formula	symmetry	theory	elastic Debye temperature [K]
Rb2TlI3	Immm	LDA	111.3